Calculated properties

K2FeGeTe4 (space group I-42m, tetragonal) by SevenNet-l3i5+D3(BJ) (machine-learned potential) → atomic volume 30.7 A^3/atom